[DFT (PBE)] half-Heusler TiPtGe (space group F-43m), Al substituting for Ge, 1 in 8: substitution energy = 0.32 eV
[PET-MAD-S 1.6 (machine-learned potential)] AlGa2InSb4 (space group No. 46): atomic volume = 30.6 Å^3/atom